compound & symmetry & theory & density [g/cm^3] & average nearest-neighbor distance ⟨d_NN⟩ [Å] & a [Å] & lattice constant c [Å] & average distance from Sr to its 8 nearest neighbors [Å] & average distance from Ba to its 8 nearest neighbors [Å] \\
\hline
BaSrZrSnO₆ & I4̄ & r2SCAN meta-GGA & 6.255 & 2.203 & 5.821 & 8.318 & 2.795 & 2.847 \\